harmonic transition-state theory on RPBE//rev-vdW-DF2 gives the reaction Rh(MeCp)* → Rh(cyclo[C(CH2)CHCHCHCH])* + H* on Rh(211) precovered with 5.6 O per nm² (lateral cell area: 1.07 nm²) (remark: the search may have missed a lower arrangement of the layer) a log10 of the forward rate constant in s⁻¹ at 200 °C of 3.0, a log10 of the forward rate constant in s⁻¹ at 300 °C of 4.6, a log10 of the forward rate constant in s⁻¹ at 400 °C of 5.8 and a log10 of the site-normalized backward rate constant in s⁻¹ at unit coverages, 300 °C of 4.7.
r²SCAN gives an O atom (bonded to 2 In and 2 Zn; 3.02 Å from the defect) at an O vacancy with one H 2.6 Å away (charge -1; as H on metal; the missing O was bonded to 2 In and 2 Zn; the metals nearest to the vacant site are In at 1.6 Å, In at 1.9 Å, Zn at 2.6 Å, Zn at 2.7 Å and Zn at 2.9 Å) in a-InGaZnO (In:Ga:Zn = 5:1:6) (remark: not checked against measurements; a learned potential made the glass; it may ionize in a larger cell; metals trap two of the electrons, and in HSE06 such forms are almost never as stable as charge +1; without the cell's charged background, about 0.2 eV higher per unit of positive charge; with the core hole its sign may differ) an O 1s XPS binding energy shift (initial-state approximation) referenced to the mean of all O sites in the defect-free film of 0.16 eV and an initial-state ΔBE(O 1s) vs. the same atom without the defect of 0.00 eV.
ωB97M-V/C-PCM//B3LYP-D4 with no outer waters and a literature proton hydration energy gives the aqueous equilibrium [Au(C2H5NO2)(OH)(H2O)2]²⁺ ⇌ [Au(C2H4NO2)(OH)(H2O)]⁺ + H2O + H⁺ (ligand, in any protonation state: glycinate) (remark: the same calculation in ωB97M-V/SMD missed its lab check) an acidity constant pK_a at 25 °C of -17.2.
DD-PBE0 on HSE06 geometries predicts that the Si-Mg pair (Si<sub>C</sub>–Mg<sub>C</sub>) in diamond (carbon) (charge state +1, total spin 1/2, point group approx. Cs) (remark: probably depends on the cell's size) has a summed spin population Σρ(C) of 0.98 electrons, a summed spin population Σρ(Mg) of 0.02 electrons and a summed spin population Σρ(Si) of 0.00 electrons.